- NaInSnTe4 in I-4: PBEsol formation energy per atom -0.3 eV per atom
- orthorhombic carbon monoxide (CO) in Pnma, #62, at a pressure of 0.5 GPa: evGW0@PBEsol calculated band-gap energy 11.3 eV
- tetragonal Al₄Ni₂PtCo in I4mm, #107: r²SCAN formation energy per atom -0.7 eV per atom
- monoclinic GaSc₂YN₄ in Cm, #8, in the YSc₂InN₄ lattice: optB88-vdW calculated lowest direct band-gap energy E_dir 1.409 eV
- SrGaTaO5 in C2/c, +1.5% uniaxial strain along [010], other dimensions held: PBEsol electron effective mass m* 0.63 m₀
- monoclinic ordered Ag₂Sn₀.₅Ge₀.₅SeTe₂ in Cm, #8: r²SCAN mean bond length between the Sn site and its 4 nearest neighbours 2.699 angstrom
- Sr2NbN3 in C2/c: PBEsol (remark: doubtful) electron effective mass m* 0.96 m₀
- tetragonal InFe₂Hf in P4/mmm, #123: PBEsol formation energy per atom -0.1 eV per atom